Simulation summary

Crystal  Symmetry  Functional  Bulk modulus K [GPa]
WV4  No. 166  r²SCAN  186